First-principles data

Within r2SCAN, Nb3SnC [Cmcm, #63] is found to have a maximum first-shell Nb–neighbour separation r_max of 2.197 Å.